DFT results

At the PBEsol ΔSCF on r2SCAN+rVV10 geometries level, a surface Al atom (bonded to 3 N, and to W of the adsorbate; 0.1 Å above the adsorbate-free surface's top heavy atom) beside reacted W(CO)6 (split into C6O5W (on Al and N) and O (on Al)) on bare AlN(10-10) (coverage 1.08 per nm²) (remark: its lab check passed, but had no case like this; other products may be lower) shows a core-level Al 2p3/2 binding-energy shift (relative to the substrate's own line) of 1.09 eV. According to ωB97M-V/SMD//B3LYP-D4, aqueous-phase scission of the aluminum–oxygen bond in AlF2(H2O)-OAl(OH)2(H2O) (a molecular model for Al2O3) by H2O2 (whose oxygen–oxygen bond stays intact) (3 further explicit waters, etchant at 1 mol/L, a path on which the metal first binds the new group) (remark: this method missed its lab check; the metal has fewer neighbors than in many solids, so may react far more easily than its film; the metal may hold too few waters; ωB97M-V's barriers on metals are below measured ones; forms with a further bridge, which can be much lower, were left out) has a gas-phase electronic part of the Gibbs energy barrier at 25 °C of 20.6 kJ/mol, a continuum solvation part of the Gibbs energy barrier at 25 °C of 29.7 kJ/mol, a zero-point part of the Gibbs energy barrier at 25 °C of 2.3 kJ/mol, a thermal enthalpy part of the Gibbs energy barrier at 25 °C of -5.4 kJ/mol and an entropic (-TΔS) part of the Gibbs energy barrier at 25 °C of 12.0 kJ/mol. At the PBEsol on HSE06 geometries level, the (Li(i)–Mn(Ga)) defect complex in wurtzite GaN (charge +1, spin 2, about C1 symmetry, nucleus: Ga with 4 N at 1.89 to 2.01 Å and 1 Li at 2.33 Å, 3.4 Å from the atom with the most spin) shows a quadrupole coupling eQVzz/h of ⁶⁹Ga of -23.1 MHz and a net spin on the atom (in its Voronoi cell) of 0.012 electrons. According to ωB97M-V/SMD//B3LYP-D4, the solvated intermediate in oxidation of the Si-Si bond of cluster Si(SiH3)(OH)2-SiH3 (Si model) by HO2⁻ in aqueous solution (4 further explicit waters, etchant at 1 mol/L, multistep oxidation; at this point: adduct) has a Si-Si Wiberg bond order (bond to the leaving group) of 0.76, an intrinsic atomic orbital charge on the central Si of 1.18 e and an intrinsic atomic orbital charge on the leaving Si of 0.23 e. At the DFT (PBEsol) level, a (111)-oriented BaTiO3/BaZrO3 perovskite superlattice (3 and 1 cation planes in turn, stress-free, space group P1, pseudocubic axes a ≤ b ≤ c, single domain at 0 K and fixed strain) (remark: the same calculation in r2SCAN+rVV10 missed its lab check; functionals give different space groups; seems to include a switch that may be irreversible; the cell is polar, so this may be a frozen ferroelectric's response) shows a permittivity between fields of ±1 MV/cm (normal to the layers) of 159, a polarization induced by 1 MV/cm (normal to the layers, in the stiffer sense) of 8.38 μC/cm², an energy density stored at 1 MV/cm (normal to the layers, in the stiffer sense) of 4.13 J/cm³, a polarization induced by 1 MV/cm (normal to the layers, in the softer sense) of 19.60 μC/cm² and an energy density stored at 1 MV/cm (normal to the layers, in the softer sense) of 5.54 J/cm³. At the PBE0-D3(BJ)//ωB97X-D3(BJ) level, the gas-phase ligand exchange TaCp(CO)4 + AlCl3 → TaCl(CO)4 + AlCpCl2 (remark: not checked against measurements) shows a reaction enthalpy at 298 K of 135.2 kJ/mol. At the RPBE level, Ni occupying Ru sites at the coincidence-lattice interface of RuAl(110) against N-terminated TiN(111) (one solute atom per 1.64 nm², matched at 13:21 surface cells, rotated by 11.3°, TiN strained by 1.7% and -1.2%) (remark: not checked against measurements; an idealized interface, with no sites tried inside the TiN) shows a segregation energy from a substitutional site in bulk RuAl (negative if bound) (most stable site) of -0.39 eV. According to HSE06 hybrid DFT, oxygen vacancy near the HfO2/GaAs(110) interface (2.0 Å into the amorphous HfO2 from interface 1, the upper (110) face of GaAs against HfO2, at a site bonded to 3 Hf) (remark: one site in one model; the glass itself may hold the carrier; this method missed its lab check) has a transition level above valence band of GaAs (0/-2) of 1.17 eV, a transition level below conduction band of GaAs (0/-2) of 0.08 eV, a transition level above valence band of amorphous HfO2 (0/-2) of 4.63 eV and a transition level below conduction band of amorphous HfO2 (0/-2) of 0.93 eV. According to HSE06 hybrid DFT, the (Na(i)–C(Si)) defect complex in α-quartz SiO2 (in its lowest form at each charge) (remark: the pair may not be bound; energies and stresses disagree on it; not checked against measurements) has a pressure coefficient of the transition level's height above the valence band (+2/+1) of -156 meV/GPa and a pressure coefficient of the transition level's depth below the conduction band (+2/+1) of 261 meV/GPa. According to r2SCAN meta-GGA, the point defect Ta(Al) in sapphire (Al2O3) (net spin 1 μB at charge +1 and 2 μB at charge 0) (remark: from an extrapolated curve; such barriers missed their lab check, and real ones can be far lower) has a classical capture barrier from the configuration-coordinate curves (electron capture at charge +1) of 0.34 eV. According to PBEsol on HSE06 geometries, Bi on Zr's site in monoclinic ZrO2 in P21/c (charge 0, spin 1/2, about C1 symmetry) (remark: this charge is never the stable one) has a net spin on all the Bi atoms of 0.20 electrons, a net spin on all the O atoms of 0.76 electrons and a net spin on all the Zr atoms of 0.04 electrons. According to r2SCAN with a full core hole, an O atom (neighbours Ga at 1.85 Å (which has 4 O), Ga at 1.89 Å (4 O), Ga at 1.96 Å (5 O)) in amorphous indium gallium oxide with an atomic In:Ga ratio of 1:2 (defect-free, quenched sample 2, 1 eV broadening, energy scale calibrated to ZnO's measured peak) (remark: not checked against measurements; a learned potential made the glass) has a peak cross-section of the O K-edge absorption (1st of 4 peaks) of 0.97 Mb, a peak cross-section of the O K-edge absorption (2nd of 4 peaks) of 0.88 Mb, a peak cross-section of the O K-edge absorption (3rd of 4 peaks) of 0.87 Mb and a peak cross-section of the O K-edge absorption (4th of 4 peaks) of 0.75 Mb.